Computed values

Formula, Case, Theory, Remark, Total electron-impact ionization cross section at 10 eV [Å²], Total electron-impact ionization cross section at 12 eV [Å²], Total electron-impact ionization cross section at 15 eV [Å²], Total electron-impact ionization cross section at 20 eV [Å²], Total electron-impact ionization cross section at 30 eV [Å²], Total electron-impact ionization cross section at 50 eV [Å²]
gaseous FeCl2(CO)2, name: dicarbonyldichloroiron, binary-encounter-Bethe (BEB) theory on G0W0 levels//ωB97X-D3(BJ), not checked against measurements, 0.0190, 0.481, 2.25, 5.18, 10.0, 14.4